First-principles data

With TPSS, we obtain for H_i[0] in AgAl5 (space group P4/mmm, No. 123) (cell size N_atoms = 24) (remark: doubtful) a density of electronic states g(E) within roughly 0.4 eV on either side of the Fermi level of 0.338 states/eV per atom.
With SCAN+rVV10, we obtain for a (11-20) slab of RuTlF6 (space group R-3m, No. 166) (15.5 Å thick film) a maximum site-projected spin moment of 2.145 μ_B.
With WC, we obtain for the (100) surface of CaPtAl (space group Pnma) (14.2 Å film) a WF of 3.65 eV.
With r²SCAN, we obtain for ScPd2In2 (space group P-3m1, No. 164) a computed electronic band gap of 0.00 eV.
With HSE06, we obtain for a (100) slab of ScBiO3 (space group Pnma, No. 62) (8.8 Å thick film) an ionization potential (IP) of 6.08 eV.
With HSE06, we obtain for a (010) slab of TiCoAs (space group Pnma, No. 62) (7.3 Å thick film) a computed electronic band gap of 0.00 eV.
Calculations on Zr_Ti (5-fold site) in HfTi2GeO8 (space group Cm, No. 8) (1-in-6 replacement) with PET-OMat-S (machine-learned potential) yield a substitution energy E_sub of -1.00 eV.
Calculations on a (001) slab of RhPt8Pd2 (space group C2/m, No. 12) (11.9 Å thick film) with PBEsol yield a density of electronic states g(E) within roughly 0.2 eV on either side of the Fermi level of 1.828 states/eV per atom.
With HSE06, we obtain for the (100) surface of SrZnGa2Sn (space group Imm2) (4.5 Å film) (remark: doubtful) a density of electronic states g(E) within roughly 0.2 eV on either side of the Fermi level of 0.416 states/eV per atom.
With MN12-SX, we obtain for As5Te7I (space group P1) a computed largest eigenvalue gap in the neighborhood of the Fermi level of 0.808 eV and a computed HOMO-LUMO energy gap ΔEHL of 0.808 eV.
Calculations on V_Al[0] in AlB6N7 (space group C2, No. 5) (cell size N_atoms = 56) with PBEsol+SOC yield a total magnetic moment per cell of 2.999 μ_B, a maximum site-projected spin moment of 0.429 μ_B and a magnitude of the largest atomic orbital magnetic moment of 0.000 μ_B.
With PET-MAD-S 1.6 (machine-learned potential), we obtain for Sn_Se[0] in K2SnSeTe (space group P-1, No. 2) (30 atoms per supercell, pure elements as reference) an E_f of 3.55 eV.
With r2SCAN+SOC, we obtain for a (100) slab of Ag2CdSiS4 (space group I-42m, No. 121) (13.8 Å thick film) (remark: doubtful: it includes the strain energy of another functional's geometry) a surface formation energy of 0.73 J/m^2.
Calculations on a (10-10) slab of Y3NiIn5 (about 13 Å thick, orientation given in the ordered crystal's axes, with gallium in place of the outermost indium) with HISS yield a WF of 3.66 eV.
Calculations on O_N in Zr4N (space group Pm-3m, No. 221) (1-in-8 replacement) with HSE06 yield a substitution energy E_sub of -2.04 eV.
Calculations on Co6Fe3Al2In (space group Immm, No. 71) with vdW-DF-cx yield a magnetic moment per atom of 1.25 μB/atom.